Computed values

compound  symmetry  functional  V/N [Å^3/atom]
GeVCSn  P3m1  DFT (PBEsol)  17.7